Calculated properties

compound & space group & case & method & result & measured \\
\hline
Cu1 Ti4 Zr1 & P4/mmm & - & r2SCAN meta-GGA & mean density of states in a window of roughly ±0.2 eV centred on E$_{F}$ 0.942 states/eV per atom; Drude ħω_p (rms average over x, y and z) 3.183 eV; intraband plasma energy for polarisation parallel to the basal plane 3.254 eV; ħω_p,c 3.035 eV; ρ × λ (directional average) 15.74 10⁻¹⁶ Ω m²; resistivity–mean free path product in the basal plane 14.55 10⁻¹⁶ Ω m² & - \\
ordered Hf$_{0.5}$Zr$_{1.5}$Pd & P4mm & - & BEEF-vdW & mean density of states in a window of roughly ±0.2 eV centred on E$_{F}$ 0.764 states/eV per atom & - \\
La1 Pt2 Y1 & Amm2 & (001) biaxial strain, ε = -0.8% & DFT (PBEsol) & mean density of states in a window of roughly ±0.2 eV centred on E$_{F}$ 0.669 states/eV per atom; mean Fermi velocity ⟨v$_{F}$⟩ 4.779 10⁵ m/s; strain energy E$_{s}$ 1.365 meV per atom; average in-plane normal stress (+ tensile, − compressive) -1.166 GPa & - \\
Cu1 F1 Se1 Sr1 & P4/nmm & - & r2SCAN meta-GGA & G$_{VRH}$ 20.60 GPa; E$_{Hill}$ 56.14 GPa; single-crystal elastic constant C11 133.1 GPa; single-crystal elastic constant C12 31.71 GPa; single-crystal elastic constant C13 50.72 GPa & - \\
Mg1 Pt2 Sr1 Ta1 & I$\bar{4}$m2 & - & optB86b-vdW & atomic volume 21 A^3/atom & - \\
CaFeO2 & C2/m & - & r²SCAN+rVV10 & net magnetic moment μ 0.9 μ_B/atom & - \\
In3GaAs2Sb2 & C2/m & - & HSE06 hybrid DFT & mean density of states in a window of roughly ±0.2 eV centred on E$_{F}$ 0.405 states/eV per atom; G$_{VRH}$ 23.96 GPa; E$_{Hill}$ 63.44 GPa; VRH Poisson's ratio 0.324; longitudinal wave speed c$_{L}$ in a polycrystal 3.659 km s⁻¹; transverse elastic wave velocity in the polycrystal 1.867 km s⁻¹ & - \\
WMoSSe3 & Pmn21 & - & HISS & calculated direct gap E$_{g}$,dir 1.762 eV & - \\
Cr1 Li1 Se2 & R3m & - & HSE12s & lowest optical phonon frequency at Γ (imaginary shown as negative) 130.2 cm⁻¹ & - \\
K3 Sb1 Se3 & R3m & - & r2SCAN meta-GGA & calculated energy band gap 2.3 eV & - \\
Ga5 Mg1 & R32 & - & r2SCAN meta-GGA & atomic volume 18 A^3/atom & - \\
Al5 Ru1 & P$\bar{3}$m1 & - & PET-OMat-S (machine-learned potential) & bulk modulus B$_{0}$ 98 GPa & - \\
As1 Bi3 Ga3 In1 & Amm2 & (001) biaxial strain, ε = +1% & DFT (PBEsol) & lowest optical phonon frequency at Γ (imaginary shown as negative) 26.47 cm⁻¹ & - \\
BaIn2S2Se2 & Cccm & - & DFT-LDA & electron band mass 0.24 mₑ & - \\
4H-SiC & - & (10$\bar{1}$0) biaxial strain, ε = -0.5% & PET-MAD-S 1.6 (machine-learned potential) & average κ$_{L}$ at room temperature 416.1 W/mK; basal-plane (⊥ c) lattice thermal conductivity at room temperature 444.9 W/mK; κ$_{ph}$ ∥ c at room temperature 358.4 W/mK; average lattice thermal conductivity of the isotopically pure crystal at room temperature 458.6 W/mK & SiC (4H, P63mc): thermal conductivity 4.8 W/(cm K) (single crystal, 5e+15 carriers per cm³, in the basal plane, 298 K, n-type, steady-state temperature difference); unstrained SiC (4H, P63mc): thermal conductivity 5 W/(cm K), thermal conductivity 345 W/(m K) (single crystal, along c, 300 K, semi-insulating) \\
As1 Cs1 Mg1 & P4/nmm & - & BEEF-vdW & single-crystal elastic constant C13 9.48 GPa; single-crystal elastic constant C33 15.51 GPa; single-crystal elastic constant C44 10.36 GPa; VRH Poisson's ratio 0.181; longitudinal wave speed c$_{L}$ in a polycrystal 2.978 km s⁻¹; transverse elastic wave velocity in the polycrystal 1.859 km s⁻¹ & - \\